Simulation summary

- ScPt9Sn2 (space group #123), Bi-on-Sn substitution, 1 out of 4: HSE (remark: doubtful: it includes the strain energy of another functional's geometry) energy of substitution 1.51 eV
- Y2ScGa9 (space group #123), Tb-on-Y substitution, 1 out of 4: SevenNet-l3i5 (machine-learned potential) energy of substitution 0.02 eV
- β-indium monoselenide, Te-on-Se substitution, 1 out of 16: MACE-MPA-0+D3(BJ) (machine-learned potential) energy of substitution 0.55 eV
- AgInSbS4 (space group #74), Br-on-S substitution (next to 1 Ag, 1 In and 2 Sb), 1 out of 16: GGA-PBEsol energy of substitution -0.63 eV
- Nb8Fe2PdSb4 (space group C2), Hf substituting for Nb, 1 in 16: rev-vdW-DF2 (remark: doubtful: it includes the strain energy of another functional's geometry) energy of substitution -0.41 eV
- Hf2SnS5Se (space group #156), Te-on-Se substitution, 1 out of 4: r2SCAN+rVV10 (remark: doubtful: it includes the strain energy of another functional's geometry) energy of substitution 1.01 eV
- wurtzite InP (space group P63mc), Ru substituting for In, 1 in 24: GGA-PBEsol energy of substitution 1.63 eV
- Y2TeS (space group P63/mmc), N substituting for S, 1 in 8: GGA-PBEsol energy of substitution 1.32 eV
- NbSe2 (space group P63/mmc), S substituting for Se (site 2 of 2), 1 in 32: r²SCAN (remark: doubtful: it includes the strain energy of another functional's geometry) energy of substitution -0.54 eV
- titanium diselenide, As-on-Se substitution in a sheet, 1 out of 24: r²SCAN energy of substitution 1.76 eV
- HfNiP (space group #187), Cu-on-Ni substitution, 1 out of 12: GGA-PBEsol energy of substitution 0.96 eV
- TaIr (space group #51), Pt-on-Ir substitution (site 2 of 2), 1 out of 12: HSE energy of substitution -0.18 eV
- WMoS2Te2 (space group #11), Sb-on-Mo substitution, 1 out of 4: r2SCAN+D3(BJ) energy of substitution 3.92 eV
- L12 TaRh3, Mn-on-Ta substitution, 1 out of 8: PET-OMat-S (machine-learned potential) energy of substitution 2.41 eV
- Ti3Ir2NiAl3 (space group #189), Sn-on-Al substitution, 1 out of 9: GGA-PBEsol energy of substitution 0.45 eV
- Heusler MnCo2Ge, In-on-Co substitution, 1 out of 16: r²SCAN energy of substitution 2.63 eV
- D03 Fe3Ge, Ga-on-Fe substitution (next to 8 Fe), 1 out of 24: r²SCAN energy of substitution 0.73 eV
- Sc2HfN3 (space group #164), C-on-N substitution (next to 3 Hf and 3 Sc), 1 out of 12: r2SCAN+SOC energy of substitution 2.00 eV
- YRhGa (space group #62), In-on-Ga substitution, 1 out of 8: GGA-PBEsol energy of substitution 0.55 eV
- Ge6Si5C (space group Pm), Bi substituting for Ge (site 2 of 6), 1 in 12: GGA-PBEsol energy of substitution 1.48 eV
- hardystonite (Ca2ZnSi2O7), Bi-on-Zn substitution, 1 out of 4: GGA-PBEsol (remark: doubtful: two programs disagree under PBEsol) energy of substitution 3.71 eV
- SnSi9 (space group #8), Al-on-Si substitution (site 4 of 5), 1 out of 45: DFT-LDA (remark: doubtful: it includes the strain energy of another functional's geometry) energy of substitution 0.59 eV
- Ti3Zn2O (space group #213), Ga-on-Zn substitution, 1 out of 8: vdW-DF2 (remark: doubtful: it includes the strain energy of another functional's geometry) energy of substitution -0.36 eV
- YZr11 (space group #191), Dy-on-Y substitution, 1 out of 4: r²SCAN (remark: doubtful) energy of substitution 0.11 eV
- TaNb5AsP5 (space group #1), Se-on-As substitution, 1 out of 4: GGA-PBEsol energy of substitution -0.25 eV
- BaNb4O6 (space group #123), Sn-on-Nb substitution (5-fold site), 1 out of 16: r²SCAN energy of substitution 3.50 eV
- ThIrAl (space group #157), Ru-on-Ir substitution (next to 3 Al and 6 Th), 1 out of 9: r²SCAN energy of substitution 1.02 eV
- MgNi2SbO6 (space group R3), Pd substituting for Ni (site 2 of 2), 1 in 8: r²SCAN energy of substitution 1.42 eV
- SrRuRhP2 (space group #119), K-on-Sr substitution, 1 out of 5: PET-MAD-S 1.6 (machine-learned potential) energy of substitution 1.16 eV
- tin monosulfide (space group #11), P-on-S substitution, 1 out of 16: HSE (remark: doubtful: it includes the strain energy of another functional's geometry) energy of substitution 1.65 eV
- In2Ga2S3Te (space group #6), Hg-on-In substitution (6-fold site), 1 out of 8: r2SCAN+rVV10 (remark: doubtful: it relaxed to a cell whose proportions differ from the given one's by over 8%) energy of substitution 1.02 eV
- CsPbAs (space group #8), Ba-on-Cs substitution, 1 out of 12: r2SCAN+rVV10 (remark: doubtful: it includes the strain energy of another functional's geometry) energy of substitution -0.32 eV